Computed values

TPSS predicts that PbHgSSe (P3m1, trigonal) has a CBM effective mass of 0.12 m_e.
PBEsol gives VGaC₂ (Cm, monoclinic) (+4.5% (001) biaxial strain) (remark: doubtful: the gap is so narrow that the bands may be inverted) a CBM effective mass of 1.74 m_e.
PBEsol gives ordered Mg₀.₁₂₅Zn₀.₈₇₅O (P3m1, trigonal) (-2% (0001) biaxial strain) a CBM effective mass of 0.17 m_e.
GLLB-SC predicts that Ba₂NF (P3̄m1, trigonal) ((0001) biaxial strain, ε_∥ = +4.5%, ε_⊥ = 0) has a CBM effective mass of 0.38 m_e.
PBE predicts that marcasite-type RuAs₂ (Pnnm, orthorhombic) (-1.5% [010] uniaxial strain) has a CBM effective mass of 0.72 m_e.
PBE+rVV10L predicts that Ti₂HfPb₃O₉ (Cm, monoclinic) has a CBM effective mass of 0.83 m_e.
LDA predicts that ordered HTa₀.₅Nb₀.₅O₃ (R3̄, rhombohedral) has a CBM effective mass of 0.51 m_e.
PBEsol gives HfSiO₄ (P6₃mc, hexagonal) a CBM effective mass of 0.65 m_e.
PBE gives ordered Al₀.₅Ga₁.₅O₃ (Cm, monoclinic) (+2% [001] uniaxial strain) a CBM effective mass of 0.26 m_e.
PBEsol predicts that a two-dimensional structure of ordered SbOCl₀.₅Br₀.₅ (in-plane uniaxial ε = +1.2%, ⊥ shortest lattice translation) has a CBM effective mass of 0.26 m_e.
LDA predicts that ordered GeS₀.₅Se₀.₂₅Te₀.₂₅ (Pm, monoclinic) (remark: doubtful) has a CBM effective mass of 0.29 m_e.
LDA gives Al2BAs3 (P3m1) (remark: doubtful: the gap is so narrow that the bands may be inverted) a CBM effective mass of 0.10 m_e.
Measurements on SiO2 (amorphous) find an electron mass of 0.5 m_e (film, tunnelling effective mass, thermally grown thin oxide, Fowler-Nordheim tunnelling). PBE predicts that beta-tridymite SiO₂ has a CBM effective mass of 0.59 m_e.
PBE gives PtTiS₄ (P2/m, monoclinic) (using the ZrPtS₄ cell parameters) (remark: doubtful: the gap is so narrow that the bands may be inverted) a CBM effective mass of 1.38 m_e.
LDA predicts that Cu2GaAlO4 (C2/m) has a CBM effective mass of 0.53 m_e.
PBEsol gives SnTiBa₂O₆ (P4/mmm, tetragonal) (at 16 GPa) (remark: doubtful) a CBM effective mass of 2.72 m_e.
revPBE+D3 predicts that ordered Ba₀.₅Ca₀.₅SnO₃ (P4/mmm, tetragonal) has a CBM effective mass of 0.18 m_e.
PBEsol gives TiMg₂GeO₆ (R3, rhombohedral) a CBM effective mass of 1.29 m_e.
In the lab, unstrained TiO2 (anatase, I41/amd) shows an electron mass of 1 m_e (approximate). r²SCAN gives TiO₂ (Fm3̄m, cubic) (using the HfO₂ cell parameters) a CBM effective mass of 1.03 m_e.
r²SCAN gives SnZnO₃ (R32, rhombohedral) a CBM effective mass of 0.22 m_e.
PBE predicts that CuScSi2O6 (C2/c) has a CBM effective mass of 0.79 m_e.
LAK predicts that Zr₂LaNaO₆ (Pmma, orthorhombic) (Pmma-type order, 67% pairs of dissimilar atoms) (remark: doubtful) has a CBM effective mass of 0.77 m_e.
LDA predicts that ordered GeSe₀.₅Te₀.₅ (Pmn2₁, orthorhombic) has a CBM effective mass of 0.33 m_e.
PBEsol predicts that ordered Zn₀.₅Cd₀.₅Ge₀.₅Si₀.₅O₃ (R3, rhombohedral) (+1% [0001] uniaxial strain) has a CBM effective mass of 0.25 m_e.
PBE gives GaAgKCsCl₆ (P4₂/mmc, tetragonal) (remark: doubtful: the gap is so narrow that the bands may be inverted) a CBM effective mass of 0.30 m_e.
PBEsol predicts that TiSiO₄ (Pmma, orthorhombic) (remark: doubtful) has a CBM effective mass of 1.30 m_e.
r²SCAN gives Al₂GaIn₃N₆ (Cm, monoclinic) ((001) biaxial strain, ε_∥ = +2.4%, ε_⊥ = 0) a CBM effective mass of 0.14 m_e.
rev-vdW-DF2 predicts that ordered Mo₀.₅W₀.₅S₀.₅Se₁.₅ (P3m1, trigonal) (-3% [0001] uniaxial strain) (remark: doubtful) has a CBM effective mass of 0.74 m_e.
r²SCAN predicts that In2Ga2P3As (R3m) (-1.5% uniaxial strain along [0001]) has a CBM effective mass of 0.16 m_e.
mBJ predicts that AgCs₃O (P6₃/mmc, hexagonal) (-3% (101̄0) biaxial strain) (remark: doubtful) has a CBM effective mass of 0.55 m_e.
PBE gives KH₂PO₃S (Cm, monoclinic) (+1% (100) biaxial strain) a CBM effective mass of 0.46 m_e.
PBEsol predicts that HfZrO4 (R-3m) has a CBM effective mass of 0.81 m_e.